Computed values

| compound | functional | remark | Schottky barrier to the conduction band [eV] | Schottky barrier to the valence band [eV] |
|---|---|---|---|---|
| monolayer WSSe (S side down) on W(100) | r²SCAN+rVV10 with HSE06 band edges | this method failed a lab check: a barrier's change between two contacts, against spectra | 0.558 | 1.37 |
| Sr on InP(110) | r²SCAN with HSE06 band edges | this method failed a lab check: a barrier's change between two contacts on one III–V crystal; this method failed a lab check: a barrier's change between two nitrides or other such compounds on Si or Ge | 0.149 | 1.19 |
| Mg(10-10) contact to cubic BN(110) | r²SCAN+rVV10 with HSE06 band edges | this method failed a lab check: a barrier's change between two metals on one substrate | 2.38 | 3.41 |
| hexagonal C(0001) contact to Mg₂V₂O₇(001) | r²SCAN+rVV10 with HSE06 band edges | this method failed a lab check: a barrier's change between two metals on one substrate | 0.622 | 3.60 |